HSE06 hybrid DFT run on Zn4Te3Se (I4mm) (remark: doubtful: it includes the strain energy of another functional's geometry) finished: ZnTe–ZnSe mixing energy (P4/nmm endmembers as reference) = 3.885 meV/atom